DFT results

## a-Al2O3/a-SiO2 stack, O atom (bonded to 3 Al at 1.76 to 1.81 Å; 3.2 Å from the defect's centre; 0.3 Å into the amorphous Al2O3 from the interface) at interstitial H (charge +1; 1.5 Å into the amorphous SiO2 from the interface) in a stack
r2SCAN ΔSCF on HSE06 geometries results
remark: atoms' shifts narrowly missed their lab check; one small model of the interface; includes a wider rearrangement of the stack; not converged with the cell's size
ΔBE(O 1s) vs. the interior mean of defect-free amorphous Al2O3: 1.13 eV

## amorphous HfO2 between W(110) electrodes with 6.2 more O per nm², O atom (bonded to 3 W at 2.06 to 2.35 Å and 1 Hf at 2.06 Å; 2.6 Å from the defect's centre; 1.4 Å outside the electrode's outer plane) at interstitial O (1.3 Å outside the electrode's outer plane) in a stack
r2SCAN ΔSCF results
remark: atoms' shifts narrowly missed their lab check; one small model of the interface; the stack has a lower, rebuilt form; includes a wider rearrangement of the stack; the shift's zero is unsure by a few tenths of an eV
O 1s core-level shift relative to the mean binding energy 3 to 5.5 Å from the metal in defect-free amorphous HfO2: 0.08 eV

## α-cristobalite SiO2 (101) with silanol number α_OH = 4.9 nm⁻² (single silanols), O atom (in C4H10GaO3; bonded to O and Ga; accepting an H bond from O) of the adsorbed product of the step O-GaEt2* + O3 → O-GaEt(OOOEt)* (earlier: GaEt3 binds at O-H and loses Et as C2H6), coverage 0.61 per nm²
PBEsol ΔSCF on r2SCAN+rVV10 geometries results
remark: not checked against measurements; the product may have lower forms
O 1s binding energy minus that of O bonded to O in gaseous O3: -4.06 eV

## HZO [Pc], Ta_{Hf}-La_{Hf} associate, polar orthorhombic phase, Hf and Zr in alternate (001) planes, charge -2, atom: O with 1 Ta at 2.06 Å, 2 Zr at 2.09 to 2.33 Å, 1 La at 2.29 Å and 2 O at 2.36 to 2.40 Å, 2.1 Å from the defect
PBEsol ΔSCF on r2SCAN geometries results
remark: such values missed their lab check; the ground state's spin is unsure
ΔE_B(O 1s) relative to the same site in the perfect lattice: -0.11 eV
O 1s XPS chemical shift vs. the mean of all oxygen sites in the defect-free crystal: -0.34 eV

## hydroxylated bixbyite In2O3(111), with 3.4 bridging OH per nm², O atom (in CHO2; bonded to C, and to In of the surface; accepting an H bond from O; one of 2 alike) of reacted HCOOH (split into CHO2 (on In) and H (on O)), coverage 0.56 per nm²
PBEsol ΔSCF on r2SCAN+rVV10 geometries results
remark: not checked against measurements; other products may be lower
O 1s core-level shift (CLS) from the line of O bound to C in gas-phase HCOOH: -2.37 eV

## hydroxylated (0001) surface of hexagonal La2O3 with 10.0 OH groups per nm², surface O atom (bonded to H and 2 La, and to Hf of the adsorbate; donating an H bond to O; 0.1 Å above the adsorbate-free surface's top heavy atom) beside the adsorbed product of the step O-H* + Hf(NEtMe)4 → O-Hf(NEtMe)3* + HNEtMe, coverage 0.83 per nm²
HSE06 ΔSCF on r2SCAN+rVV10 geometries results
remark: its lab check passed, but had no case like this; one of several forms of this termination; the surface is metastable, as it has a lower form; the substrate's O line converged slowly; the product may have lower forms; a little less sure, as it converged slowly
O 1s chemical shift referenced to the substrate's own O 1s line: 2.68 eV

## amorphous Al2O3 surface at a coverage of 7.2 F atoms per nm², O atom (bonded to H and O, and to Al of the surface) of intact adsorbed H2O2, coverage 0.90 per nm²
PBEsol ΔSCF on r2SCAN+rVV10 geometries results
remark: not checked against measurements; one small patch, and a learned potential made the glass; the surface is metastable, as it has a lower form; a bond of the surface opens; less sure, as electrons probably drifted into a level that the hole pulls down
O 1s core-level shift with respect to O bound to H and another O in gaseous H2O2: 1.34 eV

## amorphous ternary oxide containing indium and gallium in a mole ratio of 1 to 2, O atom (neighbours Ga at 1.81 Å (which has 4 O), Ga at 1.95 Å (5 O), In at 2.22 Å (6 O); 2.66 Å from the defect) at an O vacancy (charge 0; the missing O was bonded to 1 In and 3 Ga; nearest metals Ga at 1.6 Å, Ga at 1.7 Å, Ga at 2.3 Å, In at 2.7 Å and Ga at 3.2 Å)
r2SCAN ΔSCF results
remark: not checked against measurements; a learned potential made the glass
oxygen 1s core-level binding energy minus its mean value in the film without defects: -0.12 eV

## monoclinic hafnium oxide [P21/c], H_{i}-Ba_{Hf} associate, charge -1, atom: O with 2 Hf at 1.94 to 2.05 Å and 1 Ba at 2.38 Å, 2.4 Å from the defect
PBEsol ΔSCF on r2SCAN geometries results
remark: such values missed their lab check
ΔE_B(O 1s) relative to the same site in the perfect lattice: -0.85 eV
O 1s XPS chemical shift vs. the mean of all oxygen sites in the defect-free crystal: -1.08 eV

## zinc oxide, Si_{Zn}-Ag_{Zn} associate, charge +1, atom: O with 1 Si at 1.66 Å and 3 Zn at 2.13 to 2.17 Å, 1.7 Å from the defect
PBEsol ΔSCF on r2SCAN geometries results
remark: such values missed their lab check
O 1s core-level shift relative to the perfect crystal: 1.56 eV

## non-crystalline In–Ga–Zn oxide with [In]:[Ga]:[Zn] = 1:3:6, O atom (neighbours Ga at 1.85 Å (which has 4 O), Zn at 1.93 Å (4 O), Zn at 2.03 Å (4 O)), defect-free, quenched sample 8
HSE06 ΔSCF on r2SCAN geometries results
remark: not checked against measurements; a learned potential made the glass
oxygen 1s core-level binding energy minus its mean value in the film without defects: -0.18 eV

## a-SiO2/a-InGaZnO4 stack (model 2), O atom (bonded to 2 Si at 1.63 to 1.64 Å with an angle of 126°; 2.7 Å from the defect's centre; 1.1 Å into the amorphous SiO2 from the interface) at an O vacancy with added N (charge -1; 1.7 Å into the amorphous SiO2 from the interface) in a stack
r2SCAN ΔSCF on HSE06 geometries results
remark: atoms' shifts narrowly missed their lab check; one small model of the interface; includes this model's interface dipole
ΔBE(O 1s) vs. the interior mean of defect-free amorphous InGaZnO4: 0.78 eV

## a-Si3N4 with 4.3 NH2 sites and 4.3 NH sites per nm² of surface, O atom (in a molecule with no bond to the surface; bonded to H and C; accepting an H bond from N, donating an H bond to N) of intact adsorbed acetic acid, coverage 0.86 per nm²
PBEsol ΔSCF on r2SCAN+rVV10 geometries results
remark: not checked against measurements; one small patch, and a learned potential made the glass; the surface is metastable, as it has a lower form
ΔBE(O 1s) vs. O bonded to H and C in AcOH(g): -3.25 eV

## amorphous In-Ga oxide (In:Ga = 1:5), O atom (neighbours Ga at 1.85 Å (which has 5 O), Ga at 1.88 Å (5 O), Ga at 1.94 Å (4 O); 2.62 Å from the defect) at an O vacancy (charge 0; the missing O was bonded to 3 Ga; nearest metals Ga at 1.5 Å, Ga at 1.6 Å, Ga at 2.1 Å, Ga at 3.3 Å and Ga at 3.4 Å)
LAK ΔSCF on r2SCAN geometries results
remark: not checked against measurements; a learned potential made the glass
oxygen 1s core-level binding energy minus its mean value in the film without defects: 0.34 eV

## MgO [Fm-3m], Hg on Mg's site, charge 0, atom: O with 5 Mg at 1.98 to 2.13 Å and 1 Hg at 2.28 Å, 2.3 Å from the defect
PBEsol ΔSCF on r2SCAN geometries results
remark: such values missed their lab check
O 1s core-level shift relative to the perfect crystal: -0.26 eV

## amorphous ternary oxide containing indium and gallium in a mole ratio of 3 to 1, O atom (neighbours Ga at 1.94 Å (which has 5 O), In at 2.05 Å (6 O), In at 2.09 Å (6 O)), defect-free, quenched sample 7
LAK ΔSCF on r2SCAN geometries results
remark: not checked against measurements; a learned potential made the glass
oxygen 1s core-level binding energy minus its mean value in the film without defects: -0.29 eV

## non-crystalline In–Ga–Zn oxide with [In]:[Ga]:[Zn] = 3:1:1, O atom (neighbours Ga at 1.92 Å (which has 5 O), In at 2.08 Å (4 O), Zn at 2.09 Å (5 O), In at 2.22 Å (6 O)), defect-free, quenched sample 8
LAK ΔSCF on r2SCAN geometries results
remark: not checked against measurements; a learned potential made the glass
oxygen 1s core-level binding energy minus its mean value in the film without defects: 0.61 eV

## non-crystalline In–Ga–Zn oxide with [In]:[Ga]:[Zn] = 4:1:1, O atom (neighbours In at 2.09 Å (which has 6 O), In at 2.13 Å (6 O), In at 2.13 Å (6 O); 2.45 Å from the defect) at an O vacancy holding one H (charge -1; as H on metal; the missing O was bonded to 4 In; nearest metals In at 1.6 Å, In at 2.0 Å, In at 2.3 Å, In at 2.7 Å and In at 3.8 Å)
r2SCAN ΔSCF results
remark: not checked against measurements; a learned potential made the glass; it may ionize in a larger cell; metals trap two of the electrons, and in HSE06 such forms are almost never as stable as charge +1; without the cell's charged background, about 0.2 eV higher per unit of positive charge
oxygen 1s core-level binding energy minus its mean value in the film without defects: -0.79 eV

## β-gallium oxide, V_{Ga}-Zr_{Ga} associate, charge -2, on the Ga site with 4 O at 1.84 to 1.87 Å, atom: O with 3 Ga at 1.89 to 1.94 Å, 2.0 Å from the defect
HSE06 ΔSCF on r2SCAN geometries results
remark: such values missed their lab check
ΔE_B(O 1s) relative to the same site in the perfect lattice: -1.91 eV
O 1s XPS chemical shift vs. the mean of all oxygen sites in the defect-free crystal: -1.81 eV

## amorphous ternary oxide containing gallium and zinc in a mole ratio of 2 to 1, O atom (neighbours Ga at 1.85 Å (which has 4 O), Ga at 1.86 Å (4 O), Zn at 1.99 Å (4 O)), defect-free, quenched sample 8
HSE06 ΔSCF on r2SCAN geometries results
remark: not checked against measurements; a learned potential made the glass
oxygen 1s core-level binding energy minus its mean value in the film without defects: 0.10 eV

## amorphous In-Ga oxide (In:Ga = 2:1), O atom (neighbours Ga at 1.93 Å (which has 4 O), In at 2.11 Å (5 O), In at 2.23 Å (5 O), In at 2.31 Å (6 O); 2.26 Å from the defect) at an O vacancy holding one H (charge +1; as H on metal; the missing O was bonded to 4 In; nearest metals In at 2.1 Å, In at 2.1 Å, In at 2.4 Å, In at 2.5 Å and Ga at 3.4 Å)
HSE06 ΔSCF on r2SCAN geometries results
remark: not checked against measurements; a learned potential made the glass; without the cell's charged background, about 0.2 eV higher per unit of positive charge
oxygen 1s core-level binding energy minus its mean value in the film without defects: 0.42 eV

## amorphous In-Ga-Zn oxide (In:Ga:Zn = 2:1:3), O atom (of a hydroxyl; neighbours In at 2.16 Å (which has 6 O), Zn at 2.21 Å (5 O), In at 2.27 Å (6 O); H at 0.993 Å; 0.99 Å from the defect) at interstitial H (charge -1; as a hydroxyl; nearest metals Zn at 2.4 Å, Ga at 2.4 Å, In at 2.6 Å, In at 2.8 Å and Zn at 3.0 Å)
LAK ΔSCF on r2SCAN geometries results
remark: a learned potential made the glass; metals trap two of the electrons, and in HSE06 such forms are almost never as stable as charge +1; without the cell's charged background, about 0.2 eV higher per unit of positive charge
oxygen 1s core-level binding energy minus its mean value in the film without defects: 1.13 eV

## non-crystalline In–Ga–Zn oxide with [In]:[Ga]:[Zn] = 5:1:6, O atom (neighbours In at 2.03 Å (which has 5 O), In at 2.05 Å (5 O), In at 2.08 Å (5 O); 3.04 Å from the defect) at interstitial H (charge -1; as H on metal; nearest metals Zn at 1.7 Å, Zn at 1.9 Å, In at 2.3 Å, Zn at 2.5 Å and Zn at 3.1 Å)
r2SCAN ΔSCF results
remark: not checked against measurements; a learned potential made the glass; usually not the lowest form at this charge; includes a lasting rearrangement of the glass; without the cell's charged background, about 0.2 eV higher per unit of positive charge
oxygen 1s core-level binding energy minus its mean value in the film without defects: -0.10 eV

## non-crystalline In–Ga–Zn oxide with [In]:[Ga]:[Zn] = 2:3:1, O atom (neighbours Ga at 1.85 Å (which has 5 O), Ga at 1.89 Å (5 O), Zn at 2.18 Å (4 O); 2.87 Å from the defect) at an O vacancy holding one H (charge -1; as H on metal; the missing O was bonded to 1 In, 1 Ga and 1 Zn; nearest metals In at 1.8 Å, Zn at 2.1 Å, Ga at 2.3 Å, In at 3.2 Å and In at 3.3 Å)
r2SCAN ΔSCF results
remark: not checked against measurements; a learned potential made the glass; it may ionize in a larger cell; metals trap two of the electrons, and in HSE06 such forms are almost never as stable as charge +1; includes a lasting rearrangement of the glass; without the cell's charged background, about 0.2 eV higher per unit of positive charge
oxygen 1s core-level binding energy minus its mean value in the film without defects: -0.29 eV

## m-HfO2(001)/a-SiO2 heterostructure, O atom (bonded to 1 Si at 1.57 Å and 1 Hf at 1.96 Å with an angle of 158°; 4.3 Å from the defect's centre; 0.8 Å into the amorphous SiO2 from the interface) at interstitial H (charge -1; 0.5 Å into the amorphous SiO2 from the interface) in a stack
r2SCAN ΔSCF on HSE06 geometries results
remark: atoms' shifts narrowly missed their lab check; one small model of the interface
E_B(O 1s, with defect) − E_B(O 1s, same atom without defect): -0.25 eV

## non-crystalline In–Ga–Zn oxide with [In]:[Ga]:[Zn] = 5:1:3, O atom (of a hydroxyl; neighbours Zn at 2.05 Å (which has 5 O), In at 2.15 Å (5 O), In at 2.21 Å (5 O); H at 0.995 Å; 0.99 Å from the defect) at interstitial H (charge -1; as a hydroxyl; nearest metals In at 2.5 Å, In at 2.5 Å, Zn at 2.5 Å, In at 2.6 Å and In at 2.7 Å)
LAK ΔSCF on r2SCAN geometries results
remark: a learned potential made the glass; it may ionize in a larger cell; metals trap two of the electrons, and in HSE06 such forms are almost never as stable as charge +1; includes a lasting rearrangement of the glass; without the cell's charged background, about 0.2 eV higher per unit of positive charge
oxygen 1s core-level binding energy minus its mean value in the film without defects: 1.35 eV

## a-ZrO2/a-SiO2 stack, O atom (bonded to 3 Zr at 1.96 to 2.18 Å; 3.3 Å from the defect's centre; 1.6 Å into the amorphous ZrO2 from the interface) at an O vacancy (charge +2; 2.8 Å into the amorphous ZrO2 from the interface) in a stack
HSE06 ΔSCF results
remark: atoms' shifts narrowly missed their lab check; one small model of the interface; includes a wider rearrangement of the stack; atoms move off their sites
ΔBE(O 1s) vs. the interior mean of defect-free amorphous ZrO2: 0.58 eV

## amorphous In-Ga oxide (In:Ga = 1:1), O atom (of a hydroxyl; neighbours Ga at 1.94 Å (which has 5 O), In at 2.32 Å (6 O), In at 2.59 Å (5 O); H at 0.970 Å; 0.97 Å from the defect) at interstitial H (charge -1; as a hydroxyl; nearest metals Ga at 2.3 Å, Ga at 2.6 Å, In at 2.6 Å, In at 2.9 Å and Ga at 3.1 Å)
LAK ΔSCF on r2SCAN geometries results
remark: a learned potential made the glass; metals trap two of the electrons, and in HSE06 such forms are almost never as stable as charge +1; includes a lasting rearrangement of the glass; without the cell's charged background, about 0.2 eV higher per unit of positive charge
oxygen 1s core-level binding energy minus its mean value in the film without defects: 1.94 eV

## amorphous Al2O3 capacitor with Mo(110) electrodes and 6.2 excess O atoms per nm², O atom (bonded to 1 Al at 1.76 Å and 2 Mo at 2.06 to 2.10 Å; 3.6 Å from the defect's centre; 1.9 Å into the amorphous Al2O3 from the electrode's outer plane) at interstitial C (in the electrode's outer plane) in a stack
LAK ΔSCF on r2SCAN geometries results
remark: atoms' shifts narrowly missed their lab check; one small model of the interface; the stack has a lower, rebuilt form; includes a wider rearrangement of the stack; the shift's zero is unsure by a few tenths of an eV
O 1s core-level shift relative to the mean binding energy 3 to 5.5 Å from the metal in defect-free amorphous Al2O3: -1.87 eV

## non-crystalline In–Ga–Zn oxide with [In]:[Ga]:[Zn] = 1:4:1, O atom (neighbours Ga at 1.84 Å (which has 3 O), Ga at 2.11 Å (4 O), Ga at 2.16 Å (6 O), Ga at 2.19 Å (5 O); 2.23 Å from the defect) at an O vacancy holding one H (charge -1; as H on metal; the missing O was bonded to 1 In and 3 Ga; nearest metals Ga at 1.8 Å, Ga at 2.0 Å, In at 2.5 Å, Ga at 2.5 Å and Ga at 3.1 Å)
HSE06 ΔSCF on r2SCAN geometries results
remark: not checked against measurements; a learned potential made the glass; metals trap two of the electrons, and in HSE06 such forms are almost never as stable as charge +1; without the cell's charged background, about 0.2 eV higher per unit of positive charge
oxygen 1s core-level binding energy minus its mean value in the film without defects: -0.61 eV

## clean Cu(111) surface, O atom (bonded to C and Al, and to Cu of the surface; one of 2 alike) of intact adsorbed Al(OMe)3, coverage 1.14 per nm²
r2SCAN ΔSCF on r2SCAN+rVV10 geometries results
remark: not checked against measurements
core-level O 1s binding-energy shift (relative to O bonded to C and Al in gaseous Al(OMe)3, after adding the adsorbate-free surface's work function): -1.62 eV
initial-state part of the O 1s shift (relative to O bonded to C and Al in gaseous Al(OMe)3, after adding the adsorbate-free surface's work function): 1.18 eV
final-state (screening) part of the O 1s shift (relative to O bonded to C and Al in gaseous Al(OMe)3, after adding the adsorbate-free surface's work function): -2.80 eV

## Si3N4 capped with SiO2, O atom (bonded to 2 Si at 1.60 to 1.61 Å with an angle of 130°; 5.0 Å from the defect's centre; 1.5 Å into the amorphous SiO2 from the interface) at an O vacancy (charge 0; 5.1 Å into the amorphous SiO2 from the interface) in a stack
HSE06 ΔSCF results
remark: atoms' shifts narrowly missed their lab check; one small model of the interface
E_B(O 1s, with defect) − E_B(O 1s, same atom without defect): -0.07 eV